Calculated properties

Cr₂InB (P6₃/mmc)
functional: DFT (PBEsol)
isotropic aggregate VS: 3.693 km/s
Debye temperature (elastic): 524.2 K

Cs4BaSr3As2Sb2 (Fmm2)
functional: PET-OMAD-S+D3(BJ) (machine-learned potential)
isotropic aggregate VS: 1.250 km/s
Debye temperature (elastic): 120.9 K

CoCrF6 (R-3)
functional: DFT (PBEsol)
remark: not the ground state
isotropic aggregate VS: 3.023 km/s
Debye temperature (elastic): 428.9 K

ordered Hg₀.₇₅Zn₀.₂₅Se₀.₂₅S₀.₂₅Te₀.₅ (Amm2)
functional: DFT (PBEsol)
isotropic aggregate VS: 1.444 km/s
Debye temperature (elastic): 157.6 K

Cs₃La₂ScS₆ (Cm)
functional: HSE06 hybrid DFT
isotropic aggregate VS: 2.223 km/s
Debye temperature (elastic): 236.2 K

Ir₃PtRh₄ (R3̄m)
functional: DFT (PBEsol)
isotropic aggregate VS: 3.291 km/s
Debye temperature (elastic): 452.9 K

Mg₅ZnSSe₂Te₃ (Pm)
functional: MACE-MPA-0 (machine-learned potential)
isotropic aggregate VS: 2.136 km/s
Debye temperature (elastic): 231.4 K

ZnC₄H₄Se₃S (P1)
functional: DFT (PBEsol)
isotropic aggregate VS: 1.743 km/s
Debye temperature (elastic): 221.7 K

Zr3ScFe2Pd2 (I4mm)
functional: PET-OMat-S (machine-learned potential)
remark: doubtful: it relaxed to a cell whose proportions differ from the given one's by over 8%
isotropic aggregate VS: 2.149 km/s
Debye temperature (elastic): 279.6 K

Cd2HgS2Se (P1)
functional: r²SCAN+D3(BJ)
isotropic aggregate VS: 1.678 km/s
Debye temperature (elastic): 196.1 K

Cu2HgBr2I2 (P1)
functional: WC
isotropic aggregate VS: 1.089 km/s
Debye temperature (elastic): 118.0 K

YCo₂P₂ (I4/mmm)
functional: HSE06 hybrid DFT
isotropic aggregate VS: 4.274 km/s
Debye temperature (elastic): 588.6 K